DFT results

compound & system & theory & remark & result \\
\hline
CN/ScSi(010) adlayer (Sc/Si-terminated substrate, cell axes c < a < b) & slab cell with a surface area of 1.16 nm² & RPBE//rev-vdW-DF2 & not checked against measurements; the surface itself rearranges; may be far too high, as forms that rebuild the surface were set aside & mean formation energy per adsorbate (8.6 per nm², against CH4(g), NH3(g) and H2(g)) 2.66 eV; mean formation energy per adsorbate (9.5 per nm², against CH4(g), NH3(g) and H2(g)) 2.81 eV; mean formation energy per adsorbate (10.3 per nm², against CH4(g), NH3(g) and H2(g)) 3.06 eV \\
N-terminated (101̄1) surface of ε-phase TaN with a layer of adsorbed Br atoms & slab cell with a surface area of 1.12 nm² & optB88-vdW//rev-vdW-DF2 & not checked against measurements & mean formation energy per adsorbate (0.9 per nm², against Br2(g)) -3.10 eV; mean formation energy per adsorbate (1.8 per nm², against Br2(g)) -3.11 eV; mean formation energy per adsorbate (3.6 per nm², against Br2(g)) -3.11 eV; mean formation energy per adsorbate (4.5 per nm², against Br2(g)) -2.88 eV; mean formation energy per adsorbate (5.4 per nm², against Br2(g)) -2.71 eV; mean formation energy per adsorbate (6.3 per nm², against Br2(g)) -2.56 eV \\
adlayer of TiCp on Si-terminated C49-TiSi2(021) (axes a < c < b) & slab cell with a surface area of 1.9 nm² & optB88-vdW//rev-vdW-DF2 & not checked against measurements; a forced packing, past saturation; the program warned about an electronic state & mean formation energy per adsorbate (4.7 per nm², against Ti(s), CH4(g) and H2(g)) 4.15 eV \\
P adatom overlayer on Si-terminated MoSi₂(112) (tetragonal phase) & slab cell with a surface area of 1.24 nm² & RPBE//rev-vdW-DF2 & not checked against measurements; the surface itself rearranges; lies above a mixture of thinner and denser layers in rev-vdW-DF2; may be far too high, as forms that rebuild the surface were set aside & mean formation energy per adsorbate (12.1 per nm², against PH3(g) and H2(g)) -0.02 eV \\
an adlayer of CH3O on Ni(111) & 0.85 nm² cell & rev-vdW-DF2 & not checked against measurements & mean formation energy per adsorbate (1.2 per nm², against CH4(g), H2O(g) and H2(g)) 0.54 eV; mean formation energy per adsorbate (2.4 per nm², against CH4(g), H2O(g) and H2(g)) 0.58 eV; mean formation energy per adsorbate (4.7 per nm², against CH4(g), H2O(g) and H2(g)) 0.64 eV; mean formation energy per adsorbate (5.9 per nm², against CH4(g), H2O(g) and H2(g)) 0.76 eV; mean formation energy per adsorbate (7.1 per nm², against CH4(g), H2O(g) and H2(g)) 0.85 eV; mean formation energy per adsorbate (8.3 per nm², against CH4(g), H2O(g) and H2(g)) 0.90 eV \\
overlayer of NH on the Mo/N-terminated (001) surface of β-Mo₂N & slab cell with a surface area of 1.08 nm² & RPBE//rev-vdW-DF2 & not checked against measurements; the surface itself rearranges & mean formation energy per adsorbate (9.3 per nm², against NH3(g) and H2(g)) 0.44 eV; mean formation energy per adsorbate (11.1 per nm², against NH3(g) and H2(g)) 0.58 eV \\
CH₃O(ads) on CoSi(100), mixed Co–Si termination & slab cell with a surface area of 1.17 nm² & RPBE//rev-vdW-DF2 & not checked against measurements; the surface itself rearranges; at best metastable in rev-vdW-DF2; may be far too high, as forms that rebuild the surface were set aside & mean formation energy per adsorbate (12.8 per nm², against CH4(g), H2O(g) and H2(g)) 2.46 eV \\
adlayer of EtCp on Ni/Si-terminated NiSi(010) (axes b < a < c) & slab cell with a surface area of 1.16 nm² & r²SCAN+rVV10//rev-vdW-DF2 & not checked against measurements & mean formation energy per adsorbate (0.9 per nm², against CH4(g) and H2(g)) 5.75 eV; mean formation energy per adsorbate (1.7 per nm², against CH4(g) and H2(g)) 6.00 eV; mean formation energy per adsorbate (2.6 per nm², against CH4(g) and H2(g)) 6.08 eV; mean formation energy per adsorbate (3.5 per nm², against CH4(g) and H2(g)) 6.54 eV; mean formation energy per adsorbate (4.3 per nm², against CH4(g) and H2(g)) 7.13 eV \\